PBEsol ΔSCF on r2SCAN geometries run on wurtzite GaN [P63mc], Ca on Ga's site next to Sn on Ga's site, charge 0, atom: Sn with 4 N at 2.00 to 2.06 Å, part of the defect (remark: such values missed their lab check, which had only other elements) finished: Sn 3d core-level binding energy shift relative to substitutional Sn on the Ga site in charge state +1 = -0.48 eV